Computed values

crystal & space group & case & theory & remark & result \\
\hline
organosilica glass (SiCOH) with equimolar CH3 and Si (model composition Si22C22O33H66) & - & one H2O molecule, saddle point at a single cell's diffusion bottleneck, whose center is 1.41 Å from the closest atom of the guest-free glass, closest contact d(H–O) = 2.10 Å & r2SCAN+rVV10 & the glass is a bond-switching model & 7th highest harmonic vibrational wavenumber of the guest in the rigid glass 180 cm^-1; 8th highest harmonic vibrational wavenumber of the guest in the rigid glass 170 cm^-1 \\
gaseous Ni(EtCp)⁺ & - & cation of: (ethylcyclopentadienyl)nickel & ωB97M-V//ωB97X-D3(BJ) & a ground state's spin is unsure & multiplicity of the electronic ground state 3 \\
wurtzite AlN co-doped with Ca (16.7% of cation sites) and Zr (16.7% of cation sites) & - & (0001) film, +3% epitaxial strain, one Al32Ca8Zr8N48 SQS supercell & r2SCAN+rVV10 & - & mean Z* of Al normal to the c axis 2.66 e; average Born effective charge of Al along the c axis 2.79 e; mean Z* of Ca normal to the c axis 2.12 e; average Born effective charge of Ca along the c axis 2.26 e; mean Z* of Zr normal to the c axis 3.76 e; average Born effective charge of Zr along the c axis 4.22 e \\
amorphous indium zinc oxide with an atomic In:Zn ratio of 1:1 & - & O atom (neighbours Zn at 2.04 Å (which has 5 O), In at 2.06 Å (5 O), In at 2.09 Å (5 O), Zn at 2.10 Å (5 O)), quenched, defect-free, sample ID 4, 1 eV broadening applied, energy calibrant: measured ZnO peak & r2SCAN with half a core hole & not checked against measurements; a learned potential made the glass & O K-edge absorption cross section at the 1st of 2 peaks 1.23 Mb; oxygen K-edge photoabsorption cross section at peak 2 of 2 0.76 Mb \\
interstitial C near the interface of SiO2 on the polar faces of 4H-SiC & - & 2.2 Å into the amorphous SiO2 from interface 2, the C face, (000-1), of 4H-SiC against SiO2, bonded to 2 O + 1 Si at charge +2, bonded to 1 O + 2 Si at charge -2 & TASK & one site in one model; shallow levels aren't counted; includes a wider rearrangement of the stack & trap charge state in equilibrium with E_F at E_v of 4H-SiC 1 e; defect charge state with the Fermi level at the conduction band edge of 4H-SiC 0.00 e \\
HF-adsorbed β-Ga2O3(010) (rearranged, initially clean, 15.3 molecules/nm²) & - & cell area 1.37 nm² & r2SCAN+rVV10 & a rebuilt layer, which a real surface needn't reach & initial mean Bader charge on lifted surface Ga with 4 bonds to added F 1.93 e; mean q_Bader(Ga) after modification, lifted surface Ga bonded to 4 added F atoms 2.13 e; avg. Ga–O backbond length, pre-modification (only bonds left intact, raised surface Ga with 4 added F attached) 1.869 angstrom; average length of the intact Ga–O back bonds after surface modification (lifted surface Ga bonded to 4 added F) 1.864 angstrom \\
Sr-doped polar orthorhombic HfO2 (Pca2₁) with Sr on 3.12% of cation sites and charge-compensating vacancies on 1.56% of O sites & - & in-plane lattice fixed to the polar phase's (001) plane at -3% biaxial strain, most stable orientation of this phase, one Hf31SrO63 special quasirandom structure & r2SCAN+rVV10 & - & effective coordination number of Sr 6.1; mean Sr bond length 2.429 angstrom; effective coordination number of Hf 6.7; mean Hf bond length 2.120 angstrom; effective coordination number of O 3.4; mean O bond length 2.120 angstrom \\
cluster of 6 Pt atoms on TiN(111) where the next N layer is replaced in full by NH & - & prior to any reaction with the substrate & RPBE & the same calculation in r2SCAN+rVV10 missed its lab check; a lower flat form between the capping groups may have been missed; a larger cell may hold a lower, longer shape; an idealized termination & energy of the heaped or upright form less the flat-lying form 0.83 eV \\
organosilicate glass (SiCOH) with 25% of its bridges as Si-CH2-Si (Si32C16O48H32 model) & - & one NH3 molecule, min.-energy site, 1 cell, d(center–nearest atom) = 2.22 Å in pristine glass, min. contact d(H···H) = 2.28 Å & rev-vdW-DF2 on r2SCAN+rVV10 geometries & not checked against measurements; the glass is a bond-switching model & incorporation energy E_inc (free-gas reference, negative means bound) -0.44 eV \\
a-InGaZnO4 model prepared by cooling at 270 K/ps & - & Ga atom (neighbours O at 1.79, 1.85 and 1.88 Å; H at 1.58 Å; nearest metal Zn at 2.93 Å; 1.58 Å from the defect) at an O vacancy holding one H (charge -1; as H on metal; the missing O was bonded to 2 In and 2 Ga; nearest metals Ga at 2.1 Å, In at 2.4 Å, Ga at 2.4 Å, In at 2.8 Å and In at 3.2 Å) & LAK on r2SCAN geometries & such values missed their lab check; a learned potential made the glass; it may ionize in a larger cell; metals trap two of the electrons, and in HSE06 such forms are almost never as stable as charge +1; includes a lasting rearrangement of the glass; the sign means little, as η is near 1 & quadrupole interaction constant C_Q of the ⁷¹Ga nucleus 23.1 MHz; electric field gradient asymmetry parameter 0.98 \\
near-interface regular Hf–O bond, a-HfO2 on a-In2O3 & - & 2.0 Å into the amorphous HfO2 from interface 1, total charge 0, reaction: Hf-O + H2 → Hf-H + H-O & HISS & one path at one site in one model; an end point may not be fully relaxed; not checked against measurements & initial-state energy relative to the isolated neutral site and gas-phase H2 0.51 eV \\
bare GaN(10-10) & - & Cl atom (in ClMoO2; bonded to Mo, and to Ga of the surface) of the adsorbed product of the step MoO2Cl2 → MoO2Cl* + Cl*, coverage 1.01 per nm² & HSE06 ΔSCF on r2SCAN+rVV10 geometries & its lab check passed, but had no case like this; the product may have lower forms & E_B(Cl 2p3/2) (adsorbate-free surface E_vac = 0, calibrated to one experimental line) 204.03 eV \\
gas-phase reaction SiF2(OH)2 → SiF2(OH) + OH & - & - & ωB97M-V//PBE0-D3(BJ) & not checked against measurements & reaction enthalpy for bond cleavage at 298 K 579.8 kJ/mol; Gibbs free energy of reaction at 298 K and 1 bar 532 kJ/mol; Gibbs free energy of reaction at 500 K and 1 bar 499 kJ/mol; Gibbs free energy of reaction at 700 K and 1 bar 467 kJ/mol \\
zinc-blende GeSi & - & Al interstitial & r2SCAN with HSE06 band edges & a lower state may be missing & highest stable charge state 1 e; lowest charge state that is stable 0.00 e \\
P at the Σ3 (112)[1-10] symmetric tilt grain boundary in fcc Cu & - & substituting for Cu, 6.39 solute atoms per nm² & r2SCAN + Landauer transport & this method missed its lab check on pure metals' clean boundaries; may not be converged & solute-induced increase in specific grain boundary resistance 0.522 fΩ m²; specific resistance (resistance × area) 0.627 fΩ m²; mean electron reflection probability 41.4 %; ballistic Landauer conductance per unit area 0.6604 ×10¹⁵ S/m² \\
Ru on Si sites of the (011) twin boundary in the C54 polymorph of TiSi2 & - & 0.88 solute atoms per nm², axes named a < b < c & r2SCAN & not checked against measurements & segregation energy at the most favorable site relative to the corresponding bulk TiSi2 site, negative if segregating -0.61 eV \\
Sn_Ir defect 3.8 Å below the Ir(100) surface & - & - & rev-vdW-DF2 & the real surface reconstructs, unlike this one & height of the tin atom over the uppermost atoms of the pristine surface -3.75 angstrom; displacement Δr of Sn from its nominal lattice site 0.02 angstrom; shortest d(Sn–Ir) 2.77 angstrom; atoms-in-molecules (AIM) charge of tin 1.02 e; max. host atom displacement 0.08 angstrom \\
a-SiOCN (11 at.% H, Si40O40N18C10H14 supercell) & - & one Ne atom, at the bottleneck in one glass model, encircled by 8 Si, 1 C, 2 N and 5 O atoms, centred 2.13 Å from the closest atom of the undistorted host, tightest contact 2.23 Å from guest Ne to host H & r2SCAN+rVV10 & the glass is a bond-switching model & length of the jump through the saddle point 4.9 angstrom; largest shift in position of a glass atom from before to after the hop 0.0 angstrom; saddle-point energy of that single hop relative to its higher-energy endpoint (lower-precision settings) 0.15 eV; barrier height of that single hop above the lower of its two minima, at coarser numerical settings 0.15 eV \\
sinoite (Si2N2O) & - & N monovacancy, charge 0, spin 1/2, about C1 symmetry, nucleus: N with 3 Si at 1.71 to 1.73 Å, 1.72 Å from the atom with the most spin & HSE06 & a lower, rearranged state exists; the state is in doubt & p-orbital spin population in the atom's PAW sphere 0.020 electrons \\
gas-phase dissociative ionization e⁻ + GeMeF → GeF⁺ + CH3 + 2 e⁻ & - & - & CCSD(T)//ωB97X-D3(BJ) & not checked against measurements & 0 K thermochemical threshold energy 10.28 eV \\
Rh5Ga2As & Pbam & r2SCAN structure, axes c < a < b & LAK + Boltzmann transport with a constant mean free path & the same calculation in r2SCAN missed its lab check & ordinary low-field Hall coefficient R_H for B ∥ a at 295 K (negative for electrons) 0.552 ×10⁻¹⁰ m³/C; ordinary Hall effect (OHE) coefficient in a weak b-axis magnetic field at 295 K (negative for electrons) 0.555 ×10⁻¹⁰ m³/C; initial slope dρ_H/dB of the ordinary Hall resistivity at 295 K for B ∥ c (negative if electron-like) 1.44 ×10⁻¹⁰ m³/C; ordinary ⟨R_H⟩ (295 K, B → 0, orientation average) 0.848 ×10⁻¹⁰ m³/C \\
amorphous SiO2 surface with an OH density of 4.1 nm⁻² & - & reaction OH* + Hacac → acac* + H2O (Hacac = acetylacetone (enol)), supercell area of 1.45 nm² & r2SCAN+rVV10 & one patch of a glass that a learned potential made; the slab has a lower form & Bader partial charge on the reacting Si atom in the transition-state structure 3.35 e; Bader partial charge on the reacting H atom in the transition-state structure 0.68 e \\
sapphire (Al2O3) & - & vacancy–C complex (V_O–C_Al), charge +3, C1 symmetry, local vibrational mode: the 3rd highest of 3, mostly of atoms other than the defect's C & r2SCAN & its lab check passed, but had no case like this & harmonic vibrational frequency 1084 cm^-1 \\
gas-phase reaction RuI2 → RuI + I & - & - & a collision-limit estimate on CCSD(T)//PBE0-D3(BJ) & not checked against measurements; spin-orbit coupling is treated only roughly; the program warned about an electronic state & log10 of the upper limit to the high-pressure-limit rate constant (s⁻¹) at 200 °C -13.9; log10 of the upper limit to the high-pressure-limit rate constant (s⁻¹) at 300 °C -8.6; log10 of the upper limit to the high-pressure-limit rate constant (s⁻¹) at 400 °C -4.9 \\
the gas-phase dissociation CF3CH2OCF2CHF2⁻ (in loosely held pieces) → CHF2CFOCH2CF3⁻ (as loosely held pieces) + F & - & parent molecule: 1,1,2,2-tetrafluoroethyl 2,2,2-trifluoroethyl ether & ωB97M-V//ωB97X-D3(BJ) & not checked against measurements & dissociation energy (T = 0 K) 2.76 eV \\
initially pristine α-MoO3(010) after substitution of 2 F for each of 1.5 O atoms per nm² & - & cell area 1.29 nm² & RPBE//r2SCAN+rVV10 & the slab may be too thin & modification-induced vacuum level shift, measured against the potential deep inside the slab -0.08 eV \\
hydrogenated a-SiCN containing 21 atom % H (Si46N32C26H28 supercell) & - & reaction Si-N + H2O → Si-OH + H-N of one molecule with one Si-N bond, for one typical Si–N bond of length 1.79 Å, Si bound to 3 N and 1 C, departing N bound to 3 Si, Si–N–Si angles of 116° and 120° to this bond & r2SCAN on r2SCAN+rVV10 geometries & not checked against measurements; the glass is a bond-switching model; this glass's gap and easiest reactions may be those of defects & energy of the pre-reaction complex relative to the gas-phase molecule and the bare glass -0.34 eV \\
an O vacancy near the interface of amorphous HfO2 on amorphous InGaZn4O7 & - & 5.5 Å into the amorphous InGaZn4O7 from interface 1, at a site bonded to 1 In + 3 Zn & TASK & one site in one model; shallow levels aren't counted; a nearby site is lower; a lower state of another sort isn't counted; a lower structure may be missing & stable charge state at the VBM of amorphous InGaZn4O7 2 e; stable defect charge for the Fermi level at the bottom of the conduction band of amorphous InGaZn4O7 0.00 e \\
[Cr(H2O)6]^3+ + C2H3O2^- <=> [Cr(C2H3O2)(H2O)5]^2+ + H2O (aqueous) & - & ligand, in any protonation state: acetate & PBE0-D3(BJ)/SMD//B3LYP-D4 with no outer waters & the same calculation in ωB97M-V/SMD missed its lab check; the method's mean absolute error on like measurements is 8.8 log units & lg K for complex formation at 25 °C 16.3 \\
the gas-phase dissociative electron attachment e⁻ + GaBr2 → GaBr + Br⁻ & - & - & PBE0-D3(BJ)//ωB97X-D3(BJ) & not checked against measurements & 0 K thermochemical threshold energy -1.60 eV \\
Ti_S (inner site) in free-standing monolayer TiS3 & - & - & HSE06 & such values missed their lab check & (2+/1+) defect level above the top of the valence band -0.02 eV; (2+/1+) defect level below the bottom of the conduction band 1.11 eV; ε(+2/+1) − E_vac -5.79 eV \\
short-circuited IrO2(101)/GaN(0001)/IrO2(101) capacitor with a wurtzite film and O-terminated electrodes & - & 8 cation planes thick, rutile IrO2 strained to fit the film, single domain, planes counted from the interface that the polarization points away from & r2SCAN+rVV10 & not checked against measurements; the electrode is strained by up to 5.6%; an interface reacted & electronic density of states D(E_F) in cation layer 1 0.031 per eV per cation; electronic density of states D(E_F) in cation layer 2 0.0023 per eV per cation; electronic density of states D(E_F) in cation layer 3 0.00026 per eV per cation; electronic density of states D(E_F) in cation layer 4 7.2e-05 per eV per cation; electronic density of states D(E_F) in cation layer 5 0.00020 per eV per cation; electronic density of states D(E_F) in cation layer 6 0.0012 per eV per cation \\